DFT-HSE06 predicts that a niobium interstitial in diamond cubic silicon in Fd$\bar{3}$m (charge 0, spin 1/2, about C3v symmetry, nucleus: Si with 4 Si at 2.32 to 2.48 Å and 1 Nb at 2.46 Å, 2.46 Å from the atom with the most spin, mean of 3 alike) (remark: sensitive to the k-mesh) has an integrated spin magnetization in the atom's Voronoi volume of 0.023 electrons, an integrated s spin density inside the atomic PAW sphere of -0.001 electrons, a site-projected net spin of p character (PAW sphere) of -0.001 electrons and an atomic d spin population ρ$_d$ (PAW sphere) of 0.004 electrons.